Task: estimate the r2SCAN, harmonic result for rocksalt NbN.
Answer: lowest Γ-point optical phonon frequency (r2SCAN, negative if imaginary) 384 cm-1, highest Γ-point phonon frequency without LO-TO splitting (r2SCAN) 384 cm-1, softest cell-doubling zone-boundary phonon in r2SCAN (imaginary frequencies given as negative) -329 cm-1, r2SCAN most negative phonon frequency (0 if no imaginary modes) -329 cm-1 and maximum phonon energy ħω_max (r²SCAN) 574 cm-1